DFT results

ordered Sc0.25In0.25Al0.5N in P3m1 by LDA → hole mass (harmonic mean over directions) 0.839 m_e
YCl3, sheet, -1.5% biaxial strain in its plane by LDA (VWN) → hole mass (harmonic mean over directions) 1.470 m_e
SrSnS2 in P21/c by PBEsol → hole mass (harmonic mean over directions) 0.220 m_e, shear modulus (Hill average) 19.19 GPa, Young's modulus (Hill average) 48.95 GPa, highest zone-centre vibration of the computed cell 263.4 cm⁻¹, Poisson's ratio (Hill average) 0.275, longitudinal speed of sound in a polycrystal 3.745 km/s
Ca2ZrGeO6 in Amm2 by r2SCAN+rVV10 → hole mass (harmonic mean over directions) 1.686 m_e
ZnGa2GeO6 in I4/m by PBEsol → hole mass (harmonic mean over directions) 0.827 m_e
SnGe2N4 in R3m by rev-vdW-DF2 (remark: doubtful) → hole mass (harmonic mean over directions) 0.884 m_e
In5AlP6 in Cm, -3% uniaxial strain along [001], other dimensions held by PBE+D3 → hole mass (harmonic mean over directions) 0.195 m_e
ordered PbZr0.5Ti0.5O3 in Imm2 by LAK → hole mass (harmonic mean over directions) 0.584 m_e
h-BN in P63/mmc by LDA (remark: doubtful) → hole mass (harmonic mean over directions) 0.878 m_e
HfZrGe2O8 in I-4, -0.5% uniaxial strain along [110] by PBE (remark: doubtful) → hole mass (harmonic mean over directions) 1.454 m_e
CsBiO2 in R-3m by PBE+D3(BJ) → hole mass (harmonic mean over directions) 1.433 m_e, shear modulus (Hill average) 36.12 GPa, Young's modulus (Hill average) 92.26 GPa, elastic constant C11 130.7 GPa, elastic constant C12 44.06 GPa
CdZnTe2 in P3m1, +1.6% uniaxial strain along [1-100] by PBEsol → hole mass (harmonic mean over directions) 0.180 m_e, energy relative to the unstrained cell 1.087 meV/atom, uniaxial stress, positive in tension 0.765 GPa
InGaS2 in P63mc by r2SCAN+D3(BJ) → hole mass (harmonic mean over directions) 0.401 m_e
HfSn2SiO8 in Pmmm, -2% biaxial strain in the (001) plane by rSCAN → hole mass (harmonic mean over directions) 2.080 m_e
PbMg5S2Se4 in Cm by PBEsol → hole mass (harmonic mean over directions) 0.756 m_e
PbSi4C5 in R3m, (0001) plane strained biaxially by +2.4%, remaining dimensions unchanged by PBE → hole mass (harmonic mean over directions) 0.615 m_e, energy relative to the unstrained cell 18.48 meV/atom, mean in-plane stress, positive in tension 10.03 GPa